DFT results

- adsorbate-free NiAl(110) paired with non-crystalline HfO₂ bearing 6.7 OH per square nanometre, initial uptake of MoO2Cl2 with no inhibitor, precursor partial pressure 10 Pa: transition-state theory on optB88-vdW//r²SCAN+rVV10 (no better than guessing on published processes) (remark: r2SCAN+rVV10 missed its lab check on sticking probabilities; first steps on ideal surfaces, not a film's selectivity; one patch of a glass that a learned potential made; the limits are for a further step that takes 1 s or no time; this approach missed its lab check on selectivity; uptake on NiAl(110) may be too high) lower bound on log₁₀(r_NiAl(110)/r_HfO₂) at 550 °C -3.6, upper estimate of the log10 relative uptake rate, NiAl (110) versus HfO₂, at 550 °C 0.1